{"compound": "Se", "space_group": "Pbca, no. 61", "method": "rev-vdW-DF2", "net magnetic moment [μB per atom]": 0.00}
{"compound": "alpha-ThSi2-type LaGe2", "space_group": "I4_1/amd, no. 141", "method": "r2SCAN+rVV10", "net magnetic moment [μB per atom]": 0.00}
{"compound": "LiBe2H3I2", "space_group": "P321, no. 150", "method": "vdW-DF-cx", "net magnetic moment [μB per atom]": 0.00}
{"compound": "Mg2TiSiO6", "space_group": "R3, no. 146", "method": "r2SCAN", "net magnetic moment [μB per atom]": 0.00}
{"compound": "zirconium copper antimonide (Zr5CuSb3)", "space_group": "P6_3/mcm, no. 193", "method": "r2SCAN", "net magnetic moment [μB per atom]": 0.00}
{"compound": "anatase-type SnO2", "method": "r2SCAN+rVV10", "net magnetic moment [μB per atom]": 0.00}
{"compound": "lithium beryllium fluoride (Li2BeF4)", "space_group": "I-42m, no. 121", "method": "rev-vdW-DF2", "net magnetic moment [μB per atom]": 0.00}
{"compound": "ordered Hf0.5Ti0.5Si", "space_group": "Amm2, no. 38", "method": "r2SCAN", "net magnetic moment [μB per atom]": 0.00}
{"compound": "Mg6Al6Ge4S19", "space_group": "Pm", "method": "r2SCAN+rVV10", "net magnetic moment [μB per atom]": 0.00}
{"compound": "RhBO3", "space_group": "P6322", "method": "r2SCAN", "net magnetic moment [μB per atom]": 0.00}
{"compound": "LuAl2", "space_group": "P6/mmm", "method": "r2SCAN+rVV10", "net magnetic moment [μB per atom]": 0.00}
{"compound": "calcium lanthanum nickel nitride (CaLa4Ni2N3)", "space_group": "Amm2, no. 38", "method": "r2SCAN", "net magnetic moment [μB per atom]": 0.00}
{"compound": "Na2Li4Br3Cl3", "space_group": "Cm", "method": "r2SCAN", "net magnetic moment [μB per atom]": 0.00}
{"compound": "double perovskite Ba2MgUO6", "method": "r2SCAN", "net magnetic moment [μB per atom]": 0.00}
{"compound": "perovskite BiInO3", "space_group": "Pna2_1, no. 33", "method": "HSE06", "net magnetic moment [μB per atom]": 0.00}
{"compound": "lithium thallium selenide (LiTlSe)", "space_group": "Pnma, no. 62", "method": "HSE06+D3", "net magnetic moment [μB per atom]": 0.00}
{"compound": "B2 YPd", "method": "r2SCAN", "net magnetic moment [μB per atom]": 0.00}
{"compound": "tungsten aluminum silicide (W9Al2Si)", "space_group": "Immm, no. 71", "method": "r2SCAN", "net magnetic moment [μB per atom]": 0.00}
{"compound": "scandium zirconium carbide (Sc2ZrC2)", "space_group": "R-3m, no. 166", "method": "r2SCAN", "net magnetic moment [μB per atom]": 0.00}
{"compound": "barium molybdenum nitride (BaMo2N4)", "space_group": "P-62c, no. 190", "method": "r2SCAN", "net magnetic moment [μB per atom]": 0.00}
{"compound": "calcium yttrium scandium silicide (CaY3ScSi3)", "space_group": "P-6c2, no. 188", "method": "r2SCAN", "net magnetic moment [μB per atom]": 0.00}
{"compound": "LiCdAsS3", "space_group": "Cc, no. 9", "method": "r2SCAN", "net magnetic moment [μB per atom]": 0.00}
{"compound": "strontium calcium phosphide (SrCa2P2)", "space_group": "P-3m1, no. 164", "method": "r2SCAN", "net magnetic moment [μB per atom]": 0.00}
{"compound": "sodium cadmium tin arsenide (Na2Cd2SnAs)", "space_group": "P4mm, no. 99", "method": "r2SCAN", "net magnetic moment [μB per atom]": 0.00}
{"compound": "TiTcAs2", "space_group": "Pmc21", "method": "r2SCAN", "net magnetic moment [μB per atom]": 0.00}
{"compound": "Hf3Al2 intermetallic", "space_group": "P4/mbm, no. 127", "method": "r2SCAN", "net magnetic moment [μB per atom]": 0.00}
{"compound": "lithium tungsten oxide (Li2WO4)", "space_group": "P2/c, no. 13", "method": "r2SCAN", "net magnetic moment [μB per atom]": 0.00}
{"compound": "Sb2Te", "space_group": "P-3m1, no. 164", "method": "r2SCAN+rVV10", "net magnetic moment [μB per atom]": 0.00}
{"compound": "Li4P2S6", "space_group": "P-31m", "method": "r2SCAN", "net magnetic moment [μB per atom]": 0.00}
{"compound": "SbPSO7", "space_group": "P1, no. 1", "method": "r2SCAN", "net magnetic moment [μB per atom]": 0.00}
{"compound": "sodium barium calcium nitride (Na3BaCaN)", "space_group": "P3m1, no. 156", "method": "r2SCAN", "net magnetic moment [μB per atom]": 0.00}
{"compound": "cesium vanadium tungsten oxide (CsVWO6)", "space_group": "P1, no. 1", "method": "r2SCAN", "net magnetic moment [μB per atom]": 0.00}